Simulation summary

## ZrNbC₂ (#166)
r2SCAN results
ΔE_f: -0.84 eV atom⁻¹

## Rb2Sr(SeO4)2 (R-3m)
r2SCAN results
ΔE_f: -1.70 eV atom⁻¹

## RbVO₂(SO₄)·3H₂O (#4)
r2SCAN results
ΔE_f: -1.56 eV atom⁻¹

## BiGeTe₃ (#12)
r2SCAN+rVV10 results
ΔE_f: -0.10 eV atom⁻¹